Calculated properties

With r2SCAN+U shifted to the HSE06 gap, we obtain for CoW(PO4)2 (space group No. 11) a calculated energy difference ΔE (absorption onset minus band gap) of 0.99 eV, an E_onset (direct absorption, α = 10/μm) of 4.42 eV, a linear absorption coefficient (direct transitions, 589 nm) of 0.14 per μm and a photovoltaic efficiency limit of a 0.5 μm film from direct optical transitions of 7.3 %.